Computed values

| Crystal | Symmetry | Functional | V/N [A^3/atom] |
|---|---|---|---|
| LaNb₃O₆ | P6₃22 | r2SCANh | 13.6 |